DFT results

| compound | system | functional | remark | result |
|---|---|---|---|---|
| α-cristobalite SiO2(101) with a single-silanol density of 4.9 × 10^14 cm⁻² | etch step (*O)3SiF + CH2F2(g) → (*O)2SiF2 + *OCH2F (CH2F2 breaking the Si-O back bond), in-plane supercell area: 1.63 nm2 | ωB97M-V//r²SCAN+rVV10 with a CCSD(T) cluster correction | not checked against measurements | pre-reaction adsorption energy, negative for a bound state -0.38 eV; energy of the product relative to the separated reactants 0.21 eV |
| otherwise H-covered Si(001)-2×1 | reaction AsH2C(CH3)3(g) → AsHC(CH3)3* + H* (dissociative adsorption) at the two atoms of one dimer (bare Si and bare Si), 2.36 nm² cell | HSE06-D3(BJ)//r²SCAN+rVV10 with a ωB97M-V cluster correction | not checked against measurements | adsorption energy prior to reaction, negative for binding -1.35 eV; E(product) − E(separated reactants) -2.84 eV |